Simulation summary

Task: estimate the rev-vdW-DF2 result for the MgCd2S3(010) surface (Immm) (10.7-Å-thick slab) (remark: doubtful: it includes the strain energy of another functional's geometry).
Answer: surface energy 0.5 J/m2

Task: estimate the optPBE-vdW result for a neutral Au-on-Ti antisite in TiPd4Au3 (I4/mmm) (32-atom cell, from the pure elements) (remark: doubtful: it includes the strain energy of another functional's geometry).
Answer: formation energy 1.8 eV